DFT results

At the r²SCAN level, KFeO$_2$ (potassium iron oxide) [P31c, trigonal] shows a volumetric mass density of 2.60 g/cm³, an energy above the convex hull of competing phases of 55 meV/atom and a cohesive energy of 4.55 eV/atom.

According to r²SCAN+rVV10, Cu$_5$InTe$_4$ (copper indium telluride) [P4/mmm, tetragonal] has a volumetric mass density of 6.25 g/cm³, an energy above the convex hull of competing phases of 209 meV/atom, a cohesive energy of 3.30 eV/atom and an electronic DOS g(E$_F$) of 0.26 per eV per atom.

According to r²SCAN, Y$_2$RuO$_6$ (yttrium ruthenium oxide) [Pbca, orthorhombic] has a volumetric mass density of 5.43 g/cm³, an energy above the convex hull of competing phases of 27 meV/atom and a cohesive energy of 6.11 eV/atom.

According to r²SCAN, intermetallic Ca$_3$Ti$_3$Cu$_4$ [Pmmn, orthorhombic] has a volumetric mass density of 4.12 g/cm³, an energy above the convex hull of competing phases of 13 meV/atom, a cohesive energy of 3.69 eV/atom and an electronic DOS g(E$_F$) of 0.53 per eV per atom.

According to r²SCAN, intermetallic Ti$_3$Mo [R$\bar{3}$m, rhombohedral] has a volumetric mass density of 5.98 g/cm³, an energy above the convex hull of competing phases of 44 meV/atom, a cohesive energy of 4.94 eV/atom and an electronic DOS g(E$_F$) of 0.93 per eV per atom.

At the r²SCAN level, LiGa4PbAs3 [P-43m] shows a volumetric mass density of 5.69 g/cm³, an energy above the convex hull of competing phases of 192 meV/atom, a cohesive energy of 2.92 eV/atom and an electronic DOS g(E$_F$) of 0.02 per eV per atom.

At the GGA-PBEsol level, Ti$_6$Cr$_6$Ge$_3$SiSb$_2$ [P$\bar{6}$, hexagonal] shows a volumetric mass density of 6.87 g/cm³, an energy above the convex hull of competing phases of 123 meV/atom and an electronic DOS g(E$_F$) of 0.79 per eV per atom.

At the r²SCAN+U level, ZnNiFeGaO$_5$ [Pm, monoclinic] shows a volumetric mass density of 5.71 g/cm³ and an energy above the convex hull of competing phases of 90 meV/atom.

According to r²SCAN, ZrW [R-3m] has a volumetric mass density of 11.56 g/cm³, an energy above the convex hull of competing phases of 34 meV/atom, a cohesive energy of 6.90 eV/atom and an electronic DOS g(E$_F$) of 0.71 per eV per atom.

According to r²SCAN, CeThO$_4$ (cerium thorium oxide) [I4$_1$/amd, tetragonal] has a volumetric mass density of 8.60 g/cm³, an energy above the convex hull of competing phases of 8 meV/atom and a cohesive energy of 7.49 eV/atom.

According to r²SCAN, Ca2SiO4 [Fddd] (no spin) has a volumetric mass density of 3.12 g/cm³ and a cohesive energy of 6.19 eV/atom. Measurements on Ca2SiO4 (belite) find a density of 3.28 g/cm³.

According to r²SCAN+rVV10, Ni$_2$ZnAs$_2$ (nickel zinc arsenide) [P6$_3$mc, hexagonal] has a volumetric mass density of 7.67 g/cm³, an energy above the convex hull of competing phases of 38 meV/atom, a cohesive energy of 3.77 eV/atom and an electronic DOS g(E$_F$) of 0.40 per eV per atom.

At the r²SCAN+U level, SrMnO$_2$ (strontium manganese oxide) [P3m1, trigonal] shows a volumetric mass density of 4.64 g/cm³ and an energy above the convex hull of competing phases of 138 meV/atom.

According to r²SCAN, CaSeO$_3$ [R3c, rhombohedral] has a volumetric mass density of 3.79 g/cm³, an energy above the convex hull of competing phases of 82 meV/atom and a cohesive energy of 4.58 eV/atom.

According to r²SCAN+rVV10, BaTaO$_2$N [Pmc2$_1$, orthorhombic] has a volumetric mass density of 8.70 g/cm³, an energy above the convex hull of competing phases of 8 meV/atom and a cohesive energy of 6.94 eV/atom.

At the r²SCAN level, V$_2$Os$_2$H$_3$ (vanadium osmium hydride) [Pbam, orthorhombic] shows a volumetric mass density of 13.50 g/cm³, an energy above the convex hull of competing phases of 104 meV/atom, a cohesive energy of 4.78 eV/atom and an electronic DOS g(E$_F$) of 0.50 per eV per atom.

According to r²SCAN, intermetallic HfMoMn$_4$Al$_2$ [P4/mmm, tetragonal] has a volumetric mass density of 7.53 g/cm³, an energy above the convex hull of competing phases of 84 meV/atom, a cohesive energy of 4.18 eV/atom and an electronic DOS g(E$_F$) of 0.68 per eV per atom.

According to r²SCAN, Sn2TcO6 [P-31m] has a volumetric mass density of 6.91 g/cm³ and a cohesive energy of 4.96 eV/atom.

At the r²SCAN+rVV10 level, tetragonal RbLi5Ca3B21F6 [P4/mmm, no. 123] shows a volumetric mass density of 2.68 g/cm³, an energy above the convex hull of competing phases of 29 meV/atom and a cohesive energy of 5.55 eV/atom.

At the r²SCAN level, Y3ScP4 [C2/m] shows a volumetric mass density of 4.13 g/cm³, an energy above the convex hull of competing phases of 21 meV/atom, a cohesive energy of 5.55 eV/atom and an electronic DOS g(E$_F$) of 0.08 per eV per atom.

According to r²SCAN, Mn3CoIr4 [P-3m1] has a volumetric mass density of 15.09 g/cm³, an energy above the convex hull of competing phases of 123 meV/atom, a cohesive energy of 5.60 eV/atom and an electronic DOS g(E$_F$) of 0.67 per eV per atom.

According to r²SCAN, Mg$_2$ScN$_2$H [P$\bar{3}$m1, trigonal] has a volumetric mass density of 3.04 g/cm³ and a cohesive energy of 4.37 eV/atom.

At the r²SCAN+rVV10 level, SbAs [R$\bar{3}$m, rhombohedral] shows a volumetric mass density of 6.27 g/cm³, an energy above the convex hull of competing phases of 10 meV/atom, a cohesive energy of 2.93 eV/atom and an electronic DOS g(E$_F$) of 0.07 per eV per atom. When SbAs (hexagonal, R-3m) is measured, the density is 6 g/cm³ (298 K).

According to r²SCAN+rVV10, BeAl$_2$Sn$_2$N$_4$ (beryllium aluminum tin nitride) [Pmc2$_1$, orthorhombic] has a volumetric mass density of 5.15 g/cm³, an energy above the convex hull of competing phases of 53 meV/atom, a cohesive energy of 5.10 eV/atom and an electronic DOS g(E$_F$) of 0.06 per eV per atom.

According to r²SCAN, Sr3Nb2As4 [P2] has a volumetric mass density of 5.08 g/cm³, an energy above the convex hull of competing phases of 152 meV/atom, a cohesive energy of 4.26 eV/atom and an electronic DOS g(E$_F$) of 0.12 per eV per atom.

At the r²SCAN level, SrW$_5$Ge$_3$ (strontium tungsten germanide) [P2$_1$/m, monoclinic] shows a volumetric mass density of 11.87 g/cm³, an energy above the convex hull of competing phases of 89 meV/atom, a cohesive energy of 6.02 eV/atom and an electronic DOS g(E$_F$) of 0.41 per eV per atom.

According to r²SCAN+U, CeTm$_2$O$_4$ (cerium thulium oxide) [R$\bar{3}$m, rhombohedral] has a volumetric mass density of 9.31 g/cm³, an energy above the convex hull of competing phases of 107 meV/atom and an electronic DOS g(E$_F$) of 0.23 per eV per atom.

According to r²SCAN+U, Sr$_2$CuTaO$_6$ (strontium copper tantalum oxide) [I4/m, tetragonal] has a volumetric mass density of 7.02 g/cm³ and an energy above the convex hull of competing phases of 26 meV/atom.

At the r²SCAN level, GeMoO$_4$ [Cc, monoclinic] shows a volumetric mass density of 6.32 g/cm³, an energy above the convex hull of competing phases of 21 meV/atom and a cohesive energy of 5.42 eV/atom.

At the r²SCAN level, Ag$_3$ZnO$_2$ (silver zinc oxide) [P31m, trigonal] shows a volumetric mass density of 8.22 g/cm³, a cohesive energy of 3.20 eV/atom and an electronic DOS g(E$_F$) of 0.191 per eV per atom.

According to r²SCAN+rVV10, Sc$_3$Se$_3$S [P$\bar{1}$, triclinic] has a volumetric mass density of 4.37 g/cm³, an energy above the convex hull of competing phases of 15 meV/atom, a cohesive energy of 5.44 eV/atom and an electronic DOS g(E$_F$) of 0.37 per eV per atom.

At the r²SCAN level, CaZnHf$_2$N$_4$ (calcium zinc hafnium nitride) [P$\bar{3}$m1, trigonal] shows a volumetric mass density of 8.05 g/cm³, an energy above the convex hull of competing phases of 52 meV/atom and a cohesive energy of 5.87 eV/atom.